{"formula": "Na2RbCsH4O4", "sg": "Cm", "xc": "PBE+D4", "remark": "doubtful: the cell and its end members may not have kept one structure", "excess enthalpy over a mechanical mixture of Pm RbNaH2O2 and Pm CsNaH2O2 [meV/atom]": 1.041}